## Zr2N (space group #141), +4.5% biaxial strain in the (001) plane, other dimensions held
r2SCAN meta-GGA results
lowest Γ-point phonon frequency excluding acoustic modes (imaginary reported as negative): 147.4 cm-1

## Ir3V (space group #221), at 6 GPa
r2SCAN meta-GGA results
remark: without LO-TO splitting
ω_max(Γ): 190 cm-1

## MnHgCd2S4 (space group #160)
r2SCAN meta-GGA results
remark: not the ground state
net spin moment: 0.62 μB per atom

## InGa3NP2As (space group Pmm2), -1.5% biaxial strain in the (001) plane
DFT (PBEsol) results
lowest Γ-point phonon frequency excluding acoustic modes (imaginary reported as negative): 70.70 cm-1

## InAlN2 (space group #115), +2% uniaxial strain along [100]
r2SCAN meta-GGA results
ε(0): 10.3

## ZrS2 (space group #29)
SCAN results
calculated lowest direct band-gap energy E_dir: 1.483 eV

## Ga3BP4 (space group #160), -2% uniaxial strain along [0001]
DFT-LDA results
calculated E_gap: 0.75 eV

## Ga4B2As3Sb3 (space group #156), +1.5% biaxial strain in the (0001) plane, other dimensions held
N12 results
remark: without LO-TO splitting
ω_max(Γ): 625 cm-1